Simulation summary

Formula & Case & Functional & Remark & Result \\
\hline
interstitial hydrogen near the interface between amorphous Al$_{2}$O$_{3}$ and the underlying amorphous InGa$_{3}$Zn$_{2}$O$_{8}$ & 5.5 Å into the amorphous InGa3Zn2O8 from interface 2, bonded to 1 O at charge +1, bonded to 2 Ga at charge -1 & HSE06 & one site in one model; a metastable level; this method missed its lab check; includes rebonding & vertical CTL (0 → -1) referenced to the VBM of a-InGa$_{3}$Zn$_{2}$O$_{8}$ 3.60 eV; relaxation energy after the vertical transition from charge 0 to -1 2.04 eV; vertical CTL (-1 → 0) referenced to the VBM of a-InGa$_{3}$Zn$_{2}$O$_{8}$ 0.25 eV; relaxation energy after the vertical transition from charge -1 to 0 1.31 eV; mass-weighted distortion ΔQ (0/-1) 12.3 amu^½ Å \\
interstitial hydrogen near the interface between amorphous HfO$_{2}$ and the underlying amorphous InGa$_{3}$Zn$_{2}$O$_{8}$ & 3.4 Å into the amorphous HfO2 from interface 2, bonded to 1 O at charge +1, bonded to 2 Hf at charge -1 & HSE06 & one site in one model; a metastable level; this method missed its lab check & vertical CTL (-1 → 0) referenced to the VBM of a-InGa$_{3}$Zn$_{2}$O$_{8}$ 0.38 eV; relaxation energy after the vertical transition from charge -1 to 0 1.65 eV; mass-weighted distortion ΔQ (0/-1) 5.4 amu^½ Å \\